First-principles data

trigonal zinc oxide [P3m1, trigonal], under uniaxial strain of +2.4% in the [11-20] direction, other dimensions fixed | r²SCAN | photon energy at which the absorption coefficient reaches 10 μm⁻¹: 2.983 eV | reflectance at 589 nm: 12.71 % | index of refraction at 589 nm: 2.049 | absorption index k at 589 nm: 0.305 | index of refraction at 193 nm: 2.018 | absorption index k at 193 nm: 0.433; vs lab value: unstrained ZnO (wurtzite, P63mc): refractive index 2.029 (one of two listed values)